First-principles data

We ran SevenNet-0 (machine-learned potential) on CeSn3S8 [Pm-3m, #221] (remark: doubtful: the cell and its end members may not have kept one structure) and found that its excess enthalpy over a mechanical mixture of Fm-3m CeS2 and Fm-3m SnS2 is 40.10 meV atom⁻¹. When CeSnS4 [P4/mmm, #123] is calculated with MS1 (remark: doubtful: the cell and its end members may not have kept one structure), the excess enthalpy over a mechanical mixture of Fm-3m CeS2 and Fm-3m SnS2 is 12.93 meV atom⁻¹. When Ce3SnS8 [Pm-3m, #221] is calculated with r²SCAN (remark: doubtful: the cell and its end members may not have kept one structure), the excess enthalpy over a mechanical mixture of Fm-3m CeS2 and Fm-3m SnS2 is 20.71 meV atom⁻¹.